La6RuPt2Pd (space group R3), neutral Pt vacancy (next to 6 La and 1 Ru), 30-atom cell | r²SCAN | D(E) averaged from about 0.4 eV below to about 0.4 eV above EF: 0.848 states/eV per atom
HgMnO₃ (space group No. 148) | HSE06 | calculated largest energy gap near the Fermi level: 2.637 eV | calculated highest occupied to lowest unoccupied eigenvalue gap: 2.637 eV | largest local spin magnetic moment μ_spin: 2.767 Bohr magnetons
C₂N₂H₅Cl (space group No. 36), 2D slab, N = 2 layers | rev-vdW-DF2 (remark: doubtful) | electron affinity χ: 3.4 eV
ZrPtSSe3, Sn substituting for Zr in a sheet, 1 in 6 | HSE06 (remark: doubtful: it includes the strain energy of another functional's geometry) | substitutional energy: 3.4 eV
RuZn₂Si (space group No. 194) | HSE06 (remark: doubtful) | D(E) averaged from about 0.2 eV below to about 0.2 eV above EF: 0.300 states/eV per atom
Fe2NiPt (space group P4/mmm) | MS1 | magnetic moment per atom: 1.7 μ_B/atom
BaIr2 (space group P4332), neutral Ir vacancy, 24-atom cell, Ir-rich | PBEsol | defect formation energy: 2.4 eV
Hf₃NbCN₂ (space group No. 44), (010) surface, thickness t = 4.5 Å | HSE06 | D(E) averaged from about 0.2 eV below to about 0.2 eV above EF: 0.323 states/eV per atom
tetragonal perovskite strontium hafnate, Sr-site Ta, 1 in every 8 substituted | vdW-DF-C09 (remark: doubtful: it includes the strain energy of another functional's geometry) | substitutional energy: 7.7 eV
Ti₆Si₂C (space group No. 189) | MACE-MPA-0 (machine-learned potential) | θD from elastic constants: 544.7 K
Pt₄NiCu₁₁ (space group No. 69), neutral vacant Cu site (site 4 of 5), simulation box of 32 atoms | HSE06 | D(E) averaged from about 0.4 eV below to about 0.4 eV above EF: 0.348 states/eV per atom
Nb2W4C3N3 (space group P3m1) | r²SCAN | ΔHf: -0.5 eV atom⁻¹
Cs₂TeCl₄Br₂ (space group No. 139), neutral vacant Cl site, simulation box of 36 atoms | r²SCAN | net magnetic moment of the simulation cell (spin only): 1 Bohr magnetons | largest local spin magnetic moment μ_spin: 0.360 Bohr magnetons
Hf2Co2Au (space group P4/mbm) | PBEsol | D(E) averaged from about 0.2 eV below to about 0.2 eV above EF: 0.928 states/eV per atom
MgAgAs-type TiPtGe, Pt-site Na, 1 in every 8 substituted | HSE06 | calculated largest energy gap near the Fermi level: 0.660 eV | net magnetic moment of the simulation cell (spin only): 1 Bohr magnetons | largest local spin magnetic moment μ_spin: 0.239 Bohr magnetons
FeCo₆Pd₂ (space group No. 12) | EAM (force field) | K0: 169 GPa